Simulation summary

Formula	Case	Theory	Remark	Result
gaseous ZnEtI	name: ethyliodozinc	r2SCAN-D4//ωB97X-D3(BJ)	not checked against measurements; probably a little low, as the bonds to iodine come out too short	negative-ion vertical detachment energy 1.48 eV
gaseous Hf(MeCp)(NMe2)	name: (dimethylamido)(methylcyclopentadienyl)hafnium	B2GP-PLYP-D3(BJ)//ωB97X-D3(BJ)	not checked against measurements; spin-contaminated	negative-ion vertical detachment energy 0.35 eV
gaseous ZrF(OH)	name: fluoro(hydroxo)zirconium	PBE0-D3(BJ)//ωB97X-D3(BJ)	not checked against measurements	negative-ion vertical detachment energy 0.75 eV
gaseous SeBr(NH2)	name: amidobromoselenium	ωB97M-V//ωB97X-D3(BJ)	not checked against measurements; spin-contaminated	anion vertical detachment energy (anion consists of loosely bound fragments) 3.95 eV
gaseous NbH3	name: niobium trihydride	r2SCAN-D4//ωB97X-D3(BJ)	not checked against measurements	negative-ion vertical detachment energy 1.53 eV
gaseous VO2Br	name: bromodioxovanadium	ωB97M-V//ωB97X-D3(BJ)	not checked against measurements; unsure, as CCSD(T) disagrees; the double hybrid and the other functionals disagree	negative-ion vertical detachment energy 3.57 eV
gaseous SeCl(SH)	name: chloro(sulfanyl)selenium	CCSD(T)//ωB97X-D3(BJ)	not checked against measurements; spin-contaminated	negative-ion vertical detachment energy 3.29 eV
gaseous NiCl	name: nickel monochloride	r2SCAN-D4//ωB97X-D3(BJ)	not checked against measurements; the double hybrid and the other functionals disagree; a ground state's spin is unsure; an electronic state is unsure; not a one-electron transition, so may not be a spectrum's first strong band	negative-ion vertical detachment energy 1.82 eV
gaseous CMe2	name: dimethylcarbon	r2SCAN-D4//ωB97X-D3(BJ)	not checked against measurements	negative-ion vertical detachment energy 0.45 eV
gaseous RuF3(NH2)	name: amidotrifluororuthenium	CCSD(T)//ωB97X-D3(BJ)	not checked against measurements	negative-ion vertical detachment energy 3.70 eV
gaseous TiI2	name: titanium diiodide	PBE0-D3(BJ)//ωB97X-D3(BJ)	not checked against measurements; a ground state's spin is unsure; probably a little low, as the bonds to iodine come out too short	negative-ion vertical detachment energy 1.82 eV
gaseous OEt	name: ethoxyl radical	CCSD(T)//ωB97X-D3(BJ)	not checked against measurements	negative-ion vertical detachment energy 1.83 eV
gaseous HfCpCl	name: chloro(cyclopentadienyl)hafnium	ωB97M-V//ωB97X-D3(BJ)	not checked against measurements; spin-contaminated	negative-ion vertical detachment energy 0.65 eV
gaseous CuCl(PMe3)	name: chloro(trimethylphosphine)copper	B2GP-PLYP-D3(BJ)//ωB97X-D3(BJ)	not checked against measurements; the ion is at best metastable	negative-ion vertical detachment energy 0.29 eV
gaseous CoCp(CO)(PH3)	name: carbonyl(cyclopentadienyl)(phosphine)cobalt	PBE0-D3(BJ)//ωB97X-D3(BJ)	not checked against measurements	negative-ion vertical detachment energy 0.80 eV
gaseous Rh(EtCp)(CO)	name: carbonyl(ethylcyclopentadienyl)rhodium	PBE0-D3(BJ)//ωB97X-D3(BJ)	not checked against measurements; lacks the spin-orbit correction	negative-ion vertical detachment energy 1.77 eV